## La₄As₃ (I4̄3d), (211) surface plane, top layer half a layer of La, then La and As
r²SCAN+rVV10 results
WF: 2.6 eV

## Sr₆FeIr₂O₁₂ (C2/m), (100) surface plane, top layer half a layer of Fe, then Sr
r²SCAN results
WF: 3.2 eV

## Ca₂Al₃Si₄ (Cmc2₁), (001) surface plane, top layer half a layer of Ca, then Al
r²SCAN results
WF: 3.5 eV

## ZrFe₂Zn₂₀ (Fd3̄m), (111) surface plane, top layer half a layer of Zn, then 3 Zn
r²SCAN results
WF: 4.3 eV

## ScRh₃Ga₂ (P3̄m1), (101̄0) surface plane, top layer RhGa, then ScRh
r²SCAN results
WF: 4.3 eV

## skutterudite Co2Ge3S3 (R-3), (01-12) surface, ending in Ge2S2 over Co2GeS
r²SCAN results
WF: 4.8 eV

## SrCa₃Al₈ (R3m), (101̄1) surface plane, top layer Ca, then 3 Al, Ca, Al and Ca
r²SCAN results
WF: 3.3 eV

## CaCuRhO4 (Imma), (101) surface, ending in Cu over Ca
r²SCAN results
WF: 2.8 eV

## Ni2Si (P-62m), (11-20) surface, ending in 2 Ni over 3 Si
r²SCAN results
WF: 4.8 eV
observed: Ni2Si (Pnma): work function = 4.79 eV (polycrystal)

## Mg₃RuPd₂Sn₃ (P6̄2m), (101̄0) surface plane, top layer Mg, then Pd
r²SCAN results
WF: 4.3 eV

## ErZnTl (P6₃/mmc), (112̄1) surface plane, top layer half a layer of ZnTl, then Er
r²SCAN results
WF: 3.9 eV

## Ti₃MoN₄ (Pm3̄m), (210) surface plane, top layer half a layer of Ti₂N₂, then TiMoN₂
r²SCAN results
WF: 3.0 eV

## Sc₃SnB (Pm3̄m), (100) surface plane, top layer Sc₂B, then ScSn
r²SCAN results
WF: 3.8 eV

## ScNi₄Sn (F4̄3m), (100) surface plane, top layer Sc, then 2 Ni
r²SCAN results
WF: 3.2 eV

## D022 VNi₃ (I4/mmm), (101) surface plane, top layer Ni, then Ni and V
r²SCAN results
WF: 4.6 eV

## Cu₃PSe₃S (Cm), (010) surface plane, top layer CuPSeS, then CuSe
r²SCAN results
WF: 5.7 eV